DFT results

Ti₄ZrHfSc₂Sb₄ (Amm2) | HSE06 | E_form -0.75 eV/atom
BiNa₂KBr₆ (R3) | HISS (remark: doubtful) | hole effective mass (harmonic mean over directions) 4.449 m0
AuBa₂O₃ (Immm) | PBEsol | density of states within about 0.2 eV of the Fermi energy 0.076 states/eV per atom | G_Hill 38.07 GPa | Hill-averaged Young's modulus 99.64 GPa | VRH Poisson's ratio 0.309 | polycrystalline longitudinal elastic wave velocity v_l 4.140 km s⁻¹ | S-wave velocity of the polycrystalline material 2.178 km s⁻¹
Al₂GaB₂P₅ (Imm2) | r2SCAN (remark: without LO-TO splitting) | highest optical phonon frequency at Γ 687 cm⁻¹
HgCd₂ZnSe₄ (Cm) | GAM | bulk elastic modulus 38 GPa
Hg₂Zn₃MgS₅Se (Cm) | PET-MAD-S 1.6 (machine-learned potential) | mean atomic volume 22.6 Å^3/atom
Cd2Zn2SSe3 (P3m1) | PBEsol | C13 40.41 GPa | C33 110.2 GPa | C44 16.40 GPa | VRH Poisson's ratio 0.347 | polycrystalline longitudinal elastic wave velocity v_l 4.025 km s⁻¹ | S-wave velocity of the polycrystalline material 1.948 km s⁻¹
MoW₃SO₇ (Pm) | HSE06+D3(BJ) | E_form -1.69 eV/atom
MgZn4Al2 (C2/m) | r2SCAN (remark: doubtful) | density of states within about 0.2 eV of the Fermi energy 0.295 states/eV per atom
Pt₃YP (P4mm), (001)-plane biaxial strain: -1% | HSEsol (remark: without LO-TO splitting) | highest optical phonon frequency at Γ 468 cm⁻¹
AgScY₂ (P4mm) | OFR2 | density of states within about 0.2 eV of the Fermi energy 1.518 states/eV per atom | mean Fermi speed 2.235 10⁵ m/s
Li2SnGeSe3S (Cm), -1.6% biaxial strain in the (100) plane | r2SCAN | energy relative to the unstrained structure 2.895 meV per atom | average in-plane normal stress (+ tensile, − compressive) -1.179 GPa
V₂SnO₆ (C2/c), constrained to the SnNb₂O₆ lattice | HSE06 | computed band gap E_g 1.76 eV
PtAgNaF₆ (P312) | r2SCAN | mean atomic volume 15.0 Å^3/atom
WGe (P2₁3) | LDA | mean atomic volume 14.9 Å^3/atom
Cu4Ni2Sn3Sb3 (R32), +1% biaxial strain in the (11-20) plane | HISS | computed band gap E_g 0.00 eV